DFT results

- BaGa3Sn2 (P-3m1): GGA-PBEsol (remark: doubtful) electronic density of states near the Fermi level (within about 0.4 eV) 0.397 states/eV per atom
- orthorhombic palladium disulfide: optB88-vdW electronic density of states near the Fermi level (within about 0.4 eV) 0.185 states/eV per atom
- Ag9In2Sn (P2/m), Cu substituting for Ag (site 4 of 4), 1 in 18: r²SCAN electronic density of states near the Fermi level (within about 0.4 eV) 0.288 states/eV per atom
- TaNb<sub>7</sub>N<sub>8</sub> (tantalum niobium nitride) (Pmm2), vanadium on the niobium site (site 5 of 7), 7.14% V: GGA-PBEsol electronic density of states near the Fermi level (within about 0.4 eV) 0.220 states/eV per atom
- AsBiGa<sub>2</sub> (R3m), neutral V<sub>Ga</sub> defect (next to 1 As and 3 Bi), 28-atom cell: r²SCAN electronic density of states near the Fermi level (within about 0.4 eV) 0.200 states/eV per atom
- ZrTi<sub>2</sub>N<sub>3</sub> (zirconium titanium nitride) (P-3m1): revPBE electronic density of states near the Fermi level (within about 0.4 eV) 0.385 states/eV per atom
- Pt<sub>2</sub>IrNiSi<sub>4</sub> (platinum iridium nickel silicide) (Pm): GGA-PBEsol electronic density of states near the Fermi level (within about 0.4 eV) 0.243 states/eV per atom
- CuIn5O8 (F-43m): RPBE electronic density of states near the Fermi level (within about 0.4 eV) 0.222 states/eV per atom
- MgCu2-type V<sub>2</sub>Zr: GGA-PBE electronic density of states near the Fermi level (within about 0.4 eV) 1.702 states/eV per atom
- NbMoSe<sub>4</sub> (niobium molybdenum selenide) (P-6m2), As<sub>Se</sub> defect (next to 3 Nb), 6.25% As: GFN1-xTB (tight binding) electronic density of states near the Fermi level (within about 0.4 eV) 0.641 states/eV per atom
- rock-salt titanium nitride (Fm-3m), S<sub>N</sub> defect, 1 in 16: LDA electronic density of states near the Fermi level (within about 0.4 eV) 0.421 states/eV per atom
- intermetallic WMo<sub>3</sub> (P4/mmm), Nb<sub>W</sub> defect, under +1.5% of biaxial strain in the (001) plane, 25% Nb: PW91 electronic density of states near the Fermi level (within about 0.4 eV) 0.561 states/eV per atom
- PdAu (R-3m), Pt substituting for Au, 1 in 16: LDA (remark: doubtful) electronic density of states near the Fermi level (within about 0.4 eV) 0.715 states/eV per atom
- Co<sub>6</sub>NiRuSi<sub>16</sub> (cobalt nickel ruthenium silicide) (Fm-3m): LDA (VWN) electronic density of states near the Fermi level (within about 0.4 eV) 0.334 states/eV per atom
- HfTi4S5Se5 (P3m1), As substituting for S (site 3 of 5), 20% As: LDA electronic density of states near the Fermi level (within about 0.4 eV) 0.327 states/eV per atom
- hcp osmium, neutral O<sub>i</sub> defect, 36-atom cell: GGA-PBEsol (remark: doubtful) electronic density of states near the Fermi level (within about 0.4 eV) 0.551 states/eV per atom